Meep, on r2SCAN run on Mn2Pd9Ta (space group P4/mmm), gap: HSE06 finished: mask-induced best-focus difference between two pitches = 12.4 nm, dense-line contrast of the mask = 93.2 %
Meep, on r2SCAN+U with the gap of HSE06 run on CuO6V2 (space group P-1), gap: HSE06 finished: mask-induced best-focus difference between two pitches = 11.8 nm, dense-line contrast of the mask = 99.9 %
an index that was given by hand run on CoTc2 (space group Cmcm), gap: HSE06 (remark: with an index that was given by hand) finished: mask-induced best-focus difference between two pitches = 8.8 nm, thickness giving an optical density (OD) of 3 at a wavelength of 193 nm = 41 nm, dense-line contrast of the mask = 91.9 %, n (film, λ = 193 nm) = 1.60, extinction coefficient k of the film at 193 nm = 2.64
an index that was given by hand run on TbAlSi2 (space group P-3m1), gap: HSE06 (remark: with an index that was given by hand) finished: mask-induced best-focus difference between two pitches = 11.7 nm, thickness giving an optical density (OD) of 3 at a wavelength of 193 nm = 46 nm, dense-line contrast of the mask = 91.9 %, n (film, λ = 193 nm) = 1.20, extinction coefficient k of the film at 193 nm = 2.38
Meep, on PBEsol run on Zr3Co4Ge2Si2 (space group Immm), gap: HSE06 finished: mask-induced best-focus difference between two pitches = 6.1 nm, dense-line contrast of the mask = 94.5 %
an index that was given by hand run on N3Y2Zr2 (space group C2/m), gap: HSE06 (remark: with an index that was given by hand) finished: mask-induced best-focus difference between two pitches = 7.5 nm, thickness giving an optical density (OD) of 3 at a wavelength of 193 nm = 119 nm, dense-line contrast of the mask = 100 %, n (film, λ = 193 nm) = 1.70, extinction coefficient k of the film at 193 nm = 0.90
Meep, on r2SCAN run on Co7Fe3 (space group P4/mmm), gap: HSE06 finished: mask-induced best-focus difference between two pitches = 11.3 nm, dense-line contrast of the mask = 95.3 %
Meep, on PBEsol run on Sc4ZnS2 (space group Cmcm), gap: HSE06 finished: mask-induced best-focus difference between two pitches = 6.9 nm, dense-line contrast of the mask = 96.4 %
an index that was given by hand run on V2GaC (space group P63/mmc), gap: HSE06 (remark: with an index that was given by hand) finished: mask-induced best-focus difference between two pitches = 12.9 nm, thickness giving an optical density (OD) of 3 at a wavelength of 193 nm = 36 nm, dense-line contrast of the mask = 90.7 %, n (film, λ = 193 nm) = 1.10, extinction coefficient k of the film at 193 nm = 3.05
Meep, on r2SCAN with the gap of VASP's r2SCAN+rVV10 run on BiCa2 (space group I4/mmm), gap: own finished: mask-induced best-focus difference between two pitches = 13.3 nm, dense-line contrast of the mask = 93.5 %
an index that was given by hand run on IrSbSm (space group Pnma), gap: HSE06 (remark: with an index that was given by hand) finished: mask-induced best-focus difference between two pitches = 10.4 nm, thickness giving an optical density (OD) of 3 at a wavelength of 193 nm = 52 nm, dense-line contrast of the mask = 92.9 %, n (film, λ = 193 nm) = 1.30, extinction coefficient k of the film at 193 nm = 2.10
an index that was given by hand run on GdGe2Ir (space group Immm), gap: HSE06 (remark: with an index that was given by hand) finished: mask-induced best-focus difference between two pitches = 12.5 nm, thickness giving an optical density (OD) of 3 at a wavelength of 193 nm = 57 nm, dense-line contrast of the mask = 93.4 %, n (film, λ = 193 nm) = 1.10, extinction coefficient k of the film at 193 nm = 1.95